H8CdCuO4Cl4 (space group P-1), neutral Cd_i defect, 36-site supercell, all Δμ = 0 relative to the elemental phases | PBEsol | defect formation enthalpy ΔHf -1.11 eV
(010)-oriented Al2BAs3 surface (space group Imm2), slab thickness = 17.1 Å | HSE06 | theoretical minimum direct band gap 1.512 eV